DFT results

Q: What does r2SCAN+rVV10 give for a neutral vacant Hf site (Va_Hf) (next to 3 Co, 1 Ni and 6 Si) in NiCo₂Hf₃Si₃ [P3m1, no. 156] (36-atom supercell, elemental reference states) (remark: doubtful: it includes the strain energy of another functional's geometry)?
A: The formation enthalpy is 2.67 eV.

Task: estimate the GGA-PBEsol result for a neutral Cu vacancy (next to 8 Cu and 2 W) in WCu4 [Pm] (30-atom cell, Cu-rich).
Answer: formation enthalpy 0.45 eV

Q: What does r2SCAN+D3(BJ) give for a neutral vacant Sr site (Va_Sr) in Ga₅Sr₆N [R3̄c, no. 167] (24-atom supercell, elemental reference states)?
A: The formation enthalpy is 1.94 eV.

Task: estimate the r²SCAN result for a neutral vacant O site (Va_O) (site 3 of 3) in HfY₂MgO₆ [P2₁/c, no. 14] (40-atom supercell, elemental reference states).
Answer: formation enthalpy 7.17 eV

Task: estimate the PET-OMat-S (machine-learned potential) result for a neutral Ti-on-Al antisite defect (Ti_Al) in Al₂Ti₆N [P3̄m1, no. 164] (27-atom supercell, elemental reference states).
Answer: formation enthalpy 1.32 eV

Task: estimate the LDA result for a neutral S-on-Se antisite defect (S_Se) in Zr₂HfS₄Se₂ [P3̄m1, no. 164] (36-atom supercell, elemental reference states) (remark: doubtful: it includes the strain energy of another functional's geometry).
Answer: formation enthalpy -0.45 eV

Task: estimate the r²SCAN result for neutral interstitial H (Hᵢ) in CdNaK₂F₆ [I4/m, no. 87] (30-atom supercell, elemental reference states).
Answer: formation enthalpy -3.38 eV

Q: What does PET-OMAD-S (machine-learned potential) give for a neutral vacant Mg site (Va_Mg) (12-fold site) in Zn₄Mg₈Sr [C2/m, no. 12] (26-atom supercell, elemental reference states)?
A: The formation enthalpy is 0.89 eV.